Computed values

r²SCAN predicts that the 119Sn Mössbauer spectrum of CaYPd4Sn2 [P-6m2, no. 187] has a Sn isomer shift relative to CaSnO3 or SnO2 of 1.68 mm/s, a quadrupolar splitting for Sn of -1.51 mm/s, an EFG V_zz (Sn) of 18.2 ×10²¹ V/m² and an EFG asymmetry parameter η at the Sn site of 0.00.
r²SCAN gives the 119Sn Mössbauer spectrum of La2PdSn [Amm2, no. 38] a Sn isomer shift relative to CaSnO3 or SnO2 of 1.88 mm/s, a quadrupolar splitting for Sn of -0.58 mm/s, an EFG V_zz (Sn) of 6.11 ×10²¹ V/m² and an EFG asymmetry parameter η at the Sn site of 0.96.
r2SCAN+rVV10 gives the 119Sn Mössbauer spectrum of Sr2ZnSnSe5 [Cmc2_1, no. 36] a Sn isomer shift relative to CaSnO3 or SnO2 of 1.48 mm/s, a quadrupolar splitting for Sn of 0.56 mm/s, an EFG V_zz (Sn) of -6.72 ×10²¹ V/m² and an EFG asymmetry parameter η at the Sn site of 0.27.
r²SCAN gives the 119Sn Mössbauer spectrum of Al2SnO(BO3)2 [R32, no. 155] a Sn isomer shift relative to CaSnO3 or SnO2 of 4.58 mm/s, a quadrupolar splitting for Sn of 0.41 mm/s, an EFG V_zz (Sn) of -4.93 ×10²¹ V/m² and an EFG asymmetry parameter η at the Sn site of 0.00.
r²SCAN gives the 119Sn Mössbauer spectrum of CrMnNi4Sn2 [R-3m, no. 166] a Sn isomer shift relative to CaSnO3 or SnO2 of 1.25 mm/s, a quadrupolar splitting for Sn of -0.01 mm/s, an EFG V_zz (Sn) of 0.146 ×10²¹ V/m² and an EFG asymmetry parameter η at the Sn site of 0.00.
r2SCAN+rVV10 predicts that the 119Sn Mössbauer spectrum of Sn(OH)Br [C2/m, no. 12] has a Sn isomer shift relative to CaSnO3 or SnO2 of 3.77 mm/s, a quadrupolar splitting for Sn of 1.30 mm/s, an EFG V_zz (Sn) of -15.6 ×10²¹ V/m² and an EFG asymmetry parameter η at the Sn site of 0.22.
r²SCAN gives the 119Sn Mössbauer spectrum of Mn5Sn(PO4)6 [P1, no. 1] a Sn isomer shift relative to CaSnO3 or SnO2 of -0.23 mm/s, a quadrupolar splitting for Sn of 0.21 mm/s, an EFG V_zz (Sn) of -2.22 ×10²¹ V/m² and an EFG asymmetry parameter η at the Sn site of 0.88.
r²SCAN gives the 119Sn Mössbauer spectrum of La2Ag4Ga3Sn [P-4m2, no. 115] a Sn isomer shift relative to CaSnO3 or SnO2 of 1.93 mm/s, a quadrupolar splitting for Sn of 1.18 mm/s, an EFG V_zz (Sn) of -14.3 ×10²¹ V/m² and an EFG asymmetry parameter η at the Sn site of 0.00.
r²SCAN gives the 119Sn Mössbauer spectrum of Mn2Sn(PO4)3 [R-3c, no. 167] a Sn isomer shift relative to CaSnO3 or SnO2 of 0.03 mm/s, a quadrupolar splitting for Sn of 0.72 mm/s, an EFG V_zz (Sn) of -7.75 ×10²¹ V/m² and an EFG asymmetry parameter η at the Sn site of 0.87.
r2SCAN+rVV10 gives the 119Sn Mössbauer spectrum of Rb2U2SnTe6 [C2/m, no. 12] a Sn isomer shift relative to CaSnO3 or SnO2 of 3.68 mm/s, a quadrupolar splitting for Sn of 0.27 mm/s, an EFG V_zz (Sn) of -3.21 ×10²¹ V/m² and an EFG asymmetry parameter η at the Sn site of 0.14.
r²SCAN gives the 119Sn Mössbauer spectrum of Y6ZnSn2 [P-62m, no. 189] a Sn isomer shift relative to CaSnO3 or SnO2 of 1.75 mm/s, a quadrupolar splitting for Sn of -0.39 mm/s, an EFG V_zz (Sn) of 4.76 ×10²¹ V/m² and an EFG asymmetry parameter η at the Sn site of 0.00.
r2SCAN+rVV10 predicts that the 119Sn Mössbauer spectrum of CaIn2SnBr6 [R3, no. 146] has a Sn isomer shift relative to CaSnO3 or SnO2 of 4.25 mm/s, a quadrupolar splitting for Sn of -0.12 mm/s, an EFG V_zz (Sn) of 1.44 ×10²¹ V/m² and an EFG asymmetry parameter η at the Sn site of 0.00.
r²SCAN predicts that the 119Sn Mössbauer spectrum of LaPtSnH2 [P63/mmc] has a Sn isomer shift relative to CaSnO3 or SnO2 of 1.77 mm/s, a quadrupolar splitting for Sn of -1.08 mm/s, an EFG V_zz (Sn) of 13.0 ×10²¹ V/m² and an EFG asymmetry parameter η at the Sn site of 0.00.
r2SCAN+rVV10 predicts that the 119Sn Mössbauer spectrum of KIn2Sn2Cl7 [Imm2, no. 44] has a Sn isomer shift relative to CaSnO3 or SnO2 of 3.82 mm/s, a quadrupolar splitting for Sn of 0.96 mm/s, an EFG V_zz (Sn) of -11.0 ×10²¹ V/m² and an EFG asymmetry parameter η at the Sn site of 0.53.
r²SCAN gives the 119Sn Mössbauer spectrum of Ta3SnC2 [P63/mmc] a Sn isomer shift relative to CaSnO3 or SnO2 of 1.93 mm/s, a quadrupolar splitting for Sn of 1.92 mm/s, an EFG V_zz (Sn) of -23.2 ×10²¹ V/m² and an EFG asymmetry parameter η at the Sn site of 0.00.
r²SCAN gives the 119Sn Mössbauer spectrum of TiSnSb [Fddd] a Sn isomer shift relative to CaSnO3 or SnO2 of 2.28 mm/s, a quadrupolar splitting for Sn of 2.56 mm/s, an EFG V_zz (Sn) of -30.2 ×10²¹ V/m² and an EFG asymmetry parameter η at the Sn site of 0.38.
r2SCAN+rVV10 gives the 119Sn Mössbauer spectrum of Rb2SnAs2S6 [P-3, no. 147] a Sn isomer shift relative to CaSnO3 or SnO2 of 1.23 mm/s, a quadrupolar splitting for Sn of 0.12 mm/s, an EFG V_zz (Sn) of -1.46 ×10²¹ V/m² and an EFG asymmetry parameter η at the Sn site of 0.00.
r²SCAN predicts that the 119Sn Mössbauer spectrum of ordered RhSn0.5Si0.5 [Pmmn, no. 59] has a Sn isomer shift relative to CaSnO3 or SnO2 of 1.82 mm/s, a quadrupolar splitting for Sn of 1.00 mm/s, an EFG V_zz (Sn) of -10.9 ×10²¹ V/m² and an EFG asymmetry parameter η at the Sn site of 0.82.
r²SCAN gives the 119Sn Mössbauer spectrum of LaPt2SnSb [P4/nmm, no. 129] a Sn isomer shift relative to CaSnO3 or SnO2 of 1.62 mm/s, a quadrupolar splitting for Sn of 0.80 mm/s, an EFG V_zz (Sn) of -9.66 ×10²¹ V/m² and an EFG asymmetry parameter η at the Sn site of 0.00.
r²SCAN predicts that the 119Sn Mössbauer spectrum of ScAgSn [P63mc] has a Sn isomer shift relative to CaSnO3 or SnO2 of 1.66 mm/s, a quadrupolar splitting for Sn of -0.50 mm/s, an EFG V_zz (Sn) of 6.06 ×10²¹ V/m² and an EFG asymmetry parameter η at the Sn site of 0.00.
r²SCAN gives the 119Sn Mössbauer spectrum of Nb3Fe8Sn [P3m1, no. 156] a Sn isomer shift relative to CaSnO3 or SnO2 of 1.29 mm/s, a quadrupolar splitting for Sn of -0.07 mm/s, an EFG V_zz (Sn) of 0.83 ×10²¹ V/m² and an EFG asymmetry parameter η at the Sn site of 0.00.
r2SCAN+rVV10 predicts that the 119Sn Mössbauer spectrum of PdSnTe3 [P21/m] has a Sn isomer shift relative to CaSnO3 or SnO2 of 3.04 mm/s, a quadrupolar splitting for Sn of -0.31 mm/s, an EFG V_zz (Sn) of 3.56 ×10²¹ V/m² and an EFG asymmetry parameter η at the Sn site of 0.60.
r²SCAN gives the 119Sn Mössbauer spectrum of LaInSnGe [Pmmm, no. 47] a Sn isomer shift relative to CaSnO3 or SnO2 of 2.39 mm/s, a quadrupolar splitting for Sn of -1.47 mm/s, an EFG V_zz (Sn) of 17.2 ×10²¹ V/m² and an EFG asymmetry parameter η at the Sn site of 0.43.
r2SCAN+rVV10 gives the 119Sn Mössbauer spectrum of LiTlSnTe2 [C2/m, no. 12] a Sn isomer shift relative to CaSnO3 or SnO2 of 3.10 mm/s, a quadrupolar splitting for Sn of 0.69 mm/s, an EFG V_zz (Sn) of -8.19 ×10²¹ V/m² and an EFG asymmetry parameter η at the Sn site of 0.24.